- 4H-SiC (space group P63mc), As on Si's site next to Sc on Si's site, 4H polytype, charge +1, spin 1/2, on the hexagonal site of Si and the quasi-cubic site of Si, about Cs symmetry, nucleus: C with 4 Si at 1.87 to 1.90 Å, 2.79 Å from the atom with the most spin, mean of 2 alike: HSE06 hybrid DFT isotropic ¹³C hyperfine coupling a 16.9 MHz, axial ¹³C hyperfine coupling b (A∥ = a + 2b) 7.53 MHz, net spin on the atom (in its Voronoi cell) 0.068 electrons, net s spin on the atom (in its PAW sphere) 0.004 electrons, net p spin on the atom (in its PAW sphere) 0.040 electrons
- C (space group Fd-3m), Si on C's site next to a vacancy of C, charge +1, spin 1/2, about C2h symmetry, nucleus: C with 4 C at 1.52 to 1.55 Å, 1.52 Å from the atom with the most spin, mean of 4 alike: DD-PBE0 on HSE06 geometries isotropic ¹³C hyperfine coupling a -4.31 MHz, axial ¹³C hyperfine coupling b (A∥ = a + 2b) 2.11 MHz, net spin on the atom (in its Voronoi cell) 0.009 electrons
- h-boron nitride (space group P63/mmc), boron-site silicon adjacent to boron-site carbon, at the measured lattice, charge +1, spin 1/2, about C1 symmetry, nucleus: C with 3 N at 1.34 to 1.38 Å, part of the defect, 2.66 Å from the atom with the most spin: HSE06 hybrid DFT isotropic ¹³C hyperfine coupling a 2.44 MHz, axial ¹³C hyperfine coupling b (A∥ = a + 2b) 3.65 MHz, net spin on the atom (in its Voronoi cell) 0.032 electrons, net s spin on the atom (in its PAW sphere) 0.001 electrons, net p spin on the atom (in its PAW sphere) 0.019 electrons
- aluminium nitride, nitrogen-site carbon adjacent to nitrogen-site carbon, charge +3, spin 1/2, about Cs symmetry, nucleus: C with 1 C at 1.34 Å and 4 Al at 1.93 to 2.30 Å, part of the defect, 1.34 Å from the atom with the most spin: HSE06 hybrid DFT isotropic ¹³C hyperfine coupling a 6.30 MHz, axial ¹³C hyperfine coupling b (A∥ = a + 2b) 28.8 MHz, net spin on the atom (in its Voronoi cell) 0.287 electrons, net s spin on the atom (in its PAW sphere) 0.005 electrons, net p spin on the atom (in its PAW sphere) 0.138 electrons